First-principles data

Task: estimate the rev-vdW-DF2 result for the reaction CHCHCCHCHCHO* + O* → CHCHCCHCHCO* + OH* on Rh(100) (remark: not checked against measurements).
Answer: reaction energy with each species adsorbed separately -0.46 eV

Q: What does optB88-vdW//rev-vdW-DF2 give for IrH(PF3)4* dissociation into IrH(PF3)3* and PF3* on P-precovered Ir(111) (5.0 P/nm²) (1.61 nm² cell) (remark: this method puts whole depositions too far uphill; the surface itself rearranges; the layer rearranges into a higher form than its reference, and a lower one may exist)?
A: The reaction energy with each species adsorbed separately is -1.20 eV.

Task: estimate the rev-vdW-DF2 result for the reaction Ni(iPr-dad)2* → Ni(iPr-dad)* + iPr-dad* on Ni/Si-terminated NiSi(010) (axes b < a < c) (iPr-dad: 1,4-diisopropyl-1,4-diazabutadiene) (remark: this method puts whole depositions too far uphill; the surface itself rearranges).
Answer: reaction energy with each species adsorbed separately -2.60 eV

Task: estimate the rev-vdW-DF2//r²SCAN+rVV10 result for the etch step (*Ge)2GeBr2 + Br2(g) → (*Ge)GeBr3 + *GeBr (Br2 breaking the Ge-Ge back bond; once the site has reacted with 1 HBr) on Ge(111):H with one H per top Ge (1.25 nm² cell) (remark: not checked against measurements; a ligand bridges two atoms, which the equation doesn't show; other bonds change too).
Answer: reaction energy from the separated reactants to the product -0.59 eV

Task: estimate the optB88-vdW//rev-vdW-DF2 result for the reaction AlH(Cp)* → Al(Cp)* + H* on Al/Cu-terminated η2-CuAl(001) (axes b < c < a) (remark: this method puts whole depositions too far uphill).
Answer: reaction energy with each species adsorbed separately 0.33 eV

Q: What does r²SCAN+rVV10//rev-vdW-DF2 give for the reaction AlH(CH3)2* → Al(CH3)2* + H* on Al-terminated RuAl(100) precovered with 5.6 Cl per nm² (1.07 nm² cell) (remark: this method puts whole depositions too far uphill; the search may have missed a lower arrangement of the layer)?
A: The reaction energy with each species adsorbed separately is -0.16 eV.

Task: estimate the r²SCAN+rVV10//rev-vdW-DF2 result for the reaction cyclo[CH(CH2CH3)CH2CH2CH2CH2]* → cyclo[C(CH2CH3)CH2CH2CH2CH2]* + H* on Al-terminated Ni2Al3(10-11) (remark: not checked against measurements).
Answer: reaction energy with each species adsorbed separately -0.27 eV

Q: What does RPBE//rev-vdW-DF2 give for the loss of one H atom from adsorbed CH3CNHCH to the Co/Si-terminated CoSi2(110) surface, leaving CH3CNCH* and H* (remark: not checked against measurements)?
A: The reaction energy with each species adsorbed separately is 0.03 eV.

Task: estimate the r²SCAN+rVV10 result for the reaction I* + H* → HI(g) (recombinative desorption) at two top atoms that face each other across a trough (Si-I and Ge-H) on otherwise H-covered Si(110) (1.25 nm² cell) (remark: not checked against measurements).
Answer: reaction energy including product desorption 2.89 eV

Q: What does r²SCAN+rVV10//rev-vdW-DF2 give for the reaction ZrCp2Cl2* + H* → ZrCp2Cl* + HCl* on Al-terminated D023-ZrAl3(110) (remark: this method puts whole depositions too far uphill)?
A: The reaction energy with each species adsorbed separately is 1.50 eV.

Task: estimate the r²SCAN+rVV10 result for the reaction Si-CH3 + HBr → Si-Br + CH4 of one molecule with one Si-CH3 bond in hydrogenated amorphous silicon carbide (a-SiC:H, 42 at.% H, Si40C44H60 cell) (at one 1.89 Å bond picked for a low product, with the attacked Si bonded to 4 C, and the leaving C to 3 H and 1 Si at angles of 104°, 109° and 122° to the bond) (remark: this method missed its lab check on reaction energies; the glass is a bond-switching model).
Answer: overall reaction energy from the separated molecule and glass to the reacted glass and gaseous by-product (negative if exothermic) -1.34 eV

Q: What does RPBE//rev-vdW-DF2 give for the reaction cyclo[CCHCHCHCH]* → cyclo[CCCHCHCH]* + H* on Al/Cu-terminated θ-CuAl2(101) (remark: not checked against measurements)?
A: The reaction energy with each species adsorbed separately is 0.34 eV.